formula  space group  case  method  remark  result
Mg3 Se4 Zn1  I-42m, tetragonal  -  DFT-r2SCAN  -  G_H 19.84 GPa; isotropic Young's modulus in the Voigt–Reuss–Hill (VRH) scheme 52.95 GPa; elastic stiffness c11 68.80 GPa; elastic stiffness c12 45.40 GPa; elastic stiffness c13 45.62 GPa; elastic stiffness c33 68.36 GPa
Hg1 I2  -  Cd replacing Hg in a sheet, 1 in 8  DFT-r2SCAN  -  cell parameter a 8.936 Å; thickness d from the bottommost to the topmost atom 6.634 Å; average distance from the dopant site to its 4 nearest neighbors 2.813 Å; areal strain based on area per atom -0.052 %
Ag5 Ir1 Ni6  Immm, orthorhombic  -  DFT-PBEsol  -  total magnetic moment per atom 0.2 Bohr magnetons per atom
HfTiP  P31m  -  SCAN  -  electronic DOS in a window of about ±0.4 eV centered on the Fermi energy 0.802 states/eV per atom
Sb6TeO12  R-3  -  SOGGA11  doubtful  m_h* (harmonic average over directions) 2.083 mₑ
Ag1 In8(110) surface  I4/mmm, tetragonal  13.9 Å film  PET-MAD-S 1.6 (machine-learned potential)  -  E_surf 0.3 J m-2
In2Al2NP3  P3m1  (11-20) surface, 5.8 Å film  DFT-r2SCAN  -  E_surf 0.8 J m-2
Ag3 Pt2(10-11) surface  R-3m, rhombohedral  4.8 Å film  DFT-r2SCAN  -  work function 4.9 eV